Simulation summary

GGA-PBE gives the (11-20) surface of Ga2NP in P3m1 (3.6 Å film) an EA of 3.15 eV. GGA-PBE predicts that HfZr2N3 in P-3m1 has a D(E) averaged from about 0.4 eV below to about 0.4 eV above EF of 0.332 states/eV per atom, an isotropic shear modulus μ (Hill approximation) of 155.8 GPa, a Hill-averaged Young's modulus of 388.2 GPa, a C11 of 450.9 GPa, a C12 of 142.7 GPa and a C13 of 172.2 GPa. GGA-PBEsol gives MgGeTi2O6 in R3 an electron effective mass m* of 2.23 m0. GGA-PBEsol gives neutral Vac_Pb in Hf2Zr3Pb in P-6m2 (24-atom supercell, referenced to the pure elements) a formation energy of 1.70 eV. GGA-PBE predicts that ScFeO3 in R32 (remark: not the ground state) has an electron effective mass m* of 4.34 m0. r²SCAN gives a neutral Zn vacancy (site 1 of 3) in MgZn5Se6 in Pmm2 (24-atom cell, from the pure elements) a formation energy of 3.87 eV. DFT-LDA gives the (11-20) surface of Hg2AsI in R3m (8.9 Å film) an ionization potential of 5.36 eV. r²SCAN gives NiPt15 in Im-3m a D(E) averaged from about 0.4 eV below to about 0.4 eV above EF of 1.571 states/eV per atom. GGA-PBEsol predicts that the (010) face of Ge3SSeTe in Cm (8.0 Å thick layer) has a computed electronic band gap of 0.73 eV. rVV10 gives an isolated sheet of FePTe3 in C2/m (1-layer slab) a ΔHf of 0.15 eV per atom. HSE06@PBE predicts that SnPtS4 in C2/m has a computed electronic band gap of 1.33 eV. r2SCAN+D3(BJ) gives B1 SiC (remark: doubtful) a D(E) averaged from about 0.4 eV below to about 0.4 eV above EF of 0.086 states/eV per atom.